DFT results

According to PBE+D3(BJ), Bi4Sb2Te9 (No. 12) has an average spacing between neighboring layers of 10.07 Å.

According to PBE+D3(BJ), BiSbSeTe2 (C2/m) has an average spacing between neighboring layers of 9.836 Å.

At the r2SCAN+D3(BJ) level, W2Mo2S5Se3 (No. 8) shows an average spacing between neighboring layers of 6.306 Å.

According to r2SCAN+D3(BJ), Sn3SSe5 (No. 8) has an average spacing between neighboring layers of 6.199 Å.

According to PBE+D3(BJ), Hf2Zr2Se5Te3 (No. 6) has an average spacing between neighboring layers of 6.307 Å.

According to PBE+D3(BJ), Bi2Sb2SeTe5 (No. 8) has an average spacing between neighboring layers of 9.950 Å.

According to PBE+D3(BJ), InAsS4 (No. 10) has an average spacing between neighboring layers of 5.565 Å.

At the rev-vdW-DF2 level, Fe2VSe4 (No. 12) shows an average spacing between neighboring layers of 6.177 Å.

According to PBE+D3(BJ), BiSb3Te6 (No. 8) has an average spacing between neighboring layers of 9.980 Å.

According to rVV10, Ge2SSe (No. 11) has an average spacing between neighboring layers of 5.495 Å.

At the PBE+D3(BJ) level, Pt4Se7Te (Cm) shows an average spacing between neighboring layers of 9.710 Å.

At the PBE+D3(BJ) level, WMoS4 (No. 8) shows an average spacing between neighboring layers of 6.007 Å.

At the PBE+D3(BJ) level, NbSnS2Se2 (No. 8) shows an average spacing between neighboring layers of 5.708 Å.

At the PBE+D3(BJ) level, arsenious sulfide (As2S3) (No. 14) shows an average spacing between neighboring layers of 4.678 Å.

According to PBE+D3(BJ), MoSSe (C2/m) has an average spacing between neighboring layers of 6.241 Å.

According to PBE+D3(BJ), Bi4SSe5 (No. 6) has an average spacing between neighboring layers of 9.447 Å.

At the rev-vdW-DF2 level, MnNi2Cl6 (C2/m) shows an average spacing between neighboring layers of 5.726 Å.

At the PBE+D3(BJ) level, Sb2SeTe2 (No. 6) shows an average spacing between neighboring layers of 9.789 Å.

According to r2SCAN+D3(BJ), Hf3Zr2S9Se (No. 8) has an average spacing between neighboring layers of 5.912 Å.

According to rev-vdW-DF2, FeCoP2S6 (No. 5) has an average spacing between neighboring layers of 6.215 Å.

According to PBE+D3(BJ), PdTa2S3Se3 (No. 8) has an average spacing between neighboring layers of 5.880 Å.

According to r2SCAN+D3(BJ), Sn2S3Se (No. 8) has an average spacing between neighboring layers of 6.029 Å.

According to r2SCAN+D3(BJ), a nanosheet of SiH (No. 164) (thickness of 2 layers) (remark: doubtful) has an average spacing between neighboring layers of 4.963 Å.

At the rev-vdW-DF2 level, SnPtS2Se2 (No. 10) shows an average spacing between neighboring layers of 5.495 Å.